r2SCAN+rVV10 gives Ba2Mg2Bi3 (space group C2/m) a calculated band gap of 0.3 eV. HSE06 predicts that Ac3Mn2PuN6 (space group C2/m) has a calculated band gap of 0.6 eV. r2SCAN+rVV10 gives C12H17PS3 (space group P21) a calculated band gap of 3.3 eV. r2SCAN gives Yb2RhOsO6 (space group C2/m) a calculated band gap of 0.0 eV. HSE06 gives Fr2MnH5 (space group I4mm) a calculated band gap of 3.1 eV. HSE06 gives LaGdPd2P2O2 (space group P4mm) a calculated band gap of 0.0 eV. HSE06 gives Rb2AgAlAs2 (space group Ibam) a calculated band gap of 1.4 eV. HSE06 predicts that Ni2PdF6 (space group P-31m) has a calculated band gap of 3.8 eV.